DFT results

As$_2$Te$_3$, Cl-on-Te substitution (3-fold site) in a sheet, dopant: Cl, 4.76% by r²SCAN (remark: doubtful) -> work function Φ 4.37 eV
Ba$_2$CuP$_2$O$_8$ (001) surface in C2/m, 13.2 Å thick layer by HISS (remark: not the ground state) -> ionization energy 7.36 eV
Zr$_2$TiTe$_6$ in C2/m, two-dimensional crystal, 2-layer-thick film by r²SCAN+rVV10 -> cleavage energy E$_{cl}$ 0.36 J/m2
Ag2HgSiS3Te in Cm, (010) surface, 4.0 Å film by HSE06 -> EA 3.50 eV
Co5Si in P4/mmm, (101) surface, 5.0 Å film by r²SCAN -> net magnetization 1.43 μ_B/atom
La3CSb in P63/mmc, (10-10) surface, 12.1 Å film by r²SCAN -> mean nearest-neighbour (NN) spacing 2.735 Å, film thickness t from the outermost nuclear positions 10.21 Å, minimum interatomic distance 2.507 Å
Sr4Nb3SbO14 in Cm by SOGGA11 (remark: doubtful) -> reciprocal of the direction-averaged inverse hole effective mass 2.048 m_0
ScRhCoSi$_2$ in I$\bar{4}$m2 by optB88-vdW -> near-Fermi-level density of states (DOS, window half-width ≈ 0.4 eV) 0.512 states/eV per atom
HfTiSe4 in C2/m, sheet, 2 layers by LDA -> near-Fermi-level density of states (DOS, window half-width ≈ 0.2 eV) 0.186 states/eV per atom
Ti3Pt2Zn in Pmma, Mg substituting for Ti (next to 6 Pt, 4 Ti and 2 Zn), 1 in 12 by r²SCAN -> near-Fermi-level density of states (DOS, window half-width ≈ 0.4 eV) 0.651 states/eV per atom, spin polarization near the Fermi level 11.70 %, net spin magnetization integrated over the cell 6.923 μB, maximum spin magnetic moment on a single atom 0.689 μB
In$_4$AlP$_4$Sb (11$\bar{2}$0) surface in Cm, 8.4 Å thick layer by GGA-PBEsol -> surface formation energy 0.54 J/m2
BaAuO$_2$ in C2/m by r²SCAN -> volume 18.1 Å3/atom